VMo2 [I4/mmm] was studied in HSE, where its calculated band gap equals 0.0 eV.
Within HSE03, tetragonal IrMnTi4 [P4/mmm] is found to have a calculated band gap of 0.0 eV.
The (100) surface of TiVW [P4/nmm] (10.8 Å film) was studied in r²SCAN+SOC, where its calculated band gap equals 0.0 eV.
Ba4AgIn [P4/mmm] was studied in GGA-PBEsol, where its calculated band gap equals 0.0 eV.
monoclinic NbZr5B3C2 [C2/m] was studied in GGA-PBEsol, where its calculated band gap equals 0.0 eV.
A (001) film of LaIrGe2 (about 9 Å thick, with Cu for the outermost Ir) was studied in HSE, where its calculated band gap equals 0.0 eV.
Within HSE03, the (110) surface of Ta2S3 [P21/m] (8.6 Å film) is found to have a calculated band gap of 0.4 eV.
tetragonal InAgMg2Se4 [I-42m] was studied in TPSSh, where its calculated band gap equals 2.0 eV.